At the r²SCAN with HSE06 band edges level, a Sr interstitial (Sr_i) in Sr2(CN2)Cl2 (C2/m) (remark: further charges may be stable) shows a transition level above valence band (+2/0) of 3.93 eV and a transition level below conduction band (+2/0) of 1.54 eV.
At the r²SCAN with HSE06 band edges level, BaAg2MgV2O8 (P-3) shows a n type limit below conduction band of 2.29 eV.
At the r²SCAN level, the (110) facet of full-Heusler Cu2MnIn (Cu2MnIn termination above Cu2MnIn) shows an outer atoms move out from slab middle (Cu) of -0.09 Å, an outer atoms move out from slab middle (Mn) of 0.01 Å and an outer atoms move out from slab middle (In) of 0.21 Å.
According to r²SCAN, the (100) facet of ZrCuGa2 (P4/mmm) (ZrGa termination above CuGa) has a work function of 3.69 eV.
According to r²SCAN, the (01-12) facet of Ca4ZnSn2 (R-3m) (Zn termination above 2 Ca and, on the other side, 2 Ca termination above 2 Sn) has a mean surface energy of 0.58 J/m² and a mean tensile surface stress averaged over directions of 0.8 N/m.
At the r²SCAN with HSE06 band edges level, a vacancy on the Sr sublattice (V_Sr) in SrCa5O6 (C2/m) shows a transition level above valence band (-1/-2) of 1.38 eV and a transition level below conduction band (-1/-2) of 3.81 eV.
At the r²SCAN+U level, the (001) surface of FeAl2O4 (I41/amd) (ending in half a plane of Fe over 2 O) shows a moment within spheres of topmost atoms (Fe) of 3.36 μB.
At the r²SCAN+rVV10 with HSE06 band edges level, S-site O (O_S) in AgScP2S6 (P-31c) (remark: further charges may be stable) shows a transition level above valence band (0/-2) of 2.92 eV and a transition level below conduction band (0/-2) of 0.04 eV.
According to r²SCAN, the (10-11) facet of ZrCo3B2 (R-3m) (half a plane of Co termination above 2 B) has a tensile surface stress averaged over directions of 2.9 N/m.
At the HSE06 level, Si-site B complexed with Si-site Ge (B_Si–Ge_Si) in beta-Si3N4 shows a binding energy (positive if they attract) (Fermi level at the valence band's top) of 0.16 eV, a binding energy (positive if they attract) (Fermi level at mid-gap) of 0.12 eV and a binding energy (positive if they attract) (between neutral defects) of 0.16 eV.
According to r²SCAN with HSE06 band edges, a vacancy on the In sublattice (V_In) in perovskite LaInO3 has a transition level above valence band (+3/+2) of 0.46 eV, a transition level below conduction band (+3/+2) of 3.85 eV, a transition level above valence band (+2/+1) of 0.67 eV, a transition level below conduction band (+2/+1) of 3.63 eV, a transition level above valence band (+1/-2) of 1.13 eV and a transition level below conduction band (+1/-2) of 3.17 eV.
At the HSE06 level, In-site Mg complexed with In-site Mo (Mg_In–Mo_In) in bixbyite In2O3 (Ia-3) (remark: at or just beyond a band edge in HSE06) shows a transition level above valence band (+1/0) of 2.76 eV and a transition level below conduction band (+1/0) of -0.16 eV.
According to HSE06, the (101) facet of SrRh2F11 (I4/mcm) (F termination above F, from the bulk band edges) has an electron affinity of 8.17 eV.
At the HSE06 level, the (100) surface of Y(SeO3)F (P21/m) (ending in F over Se, from the bulk band edges) shows an electron affinity of 3.02 eV.
At the r²SCAN with HSE06 band edges level, a vacancy on the Zr sublattice (V_Zr) in ordered Hf0.75Zr0.25O2 (P-1) (remark: further charges may be stable) shows a zero phonon line (electron capture at charge -3) of 3.44 eV, a relaxation energy (electron capture at charge -3) of 1.46 eV, a mean phonon energy (electron capture at charge -3) of 56 meV, a lower bound on the Huang Rhys factor (electron capture at charge -3) of 26.2, a classical barrier to nonradiative capture (electron capture at charge -3) of 0.67 eV and an emission peak if radiative (electron capture at charge -3) of 1.98 eV.
At the r²SCAN level, Zn hopping between interstitial positions in Si (diamond-cubic, 2+ charge state) shows a migration barrier (in all three dimensions) of 0.36 eV.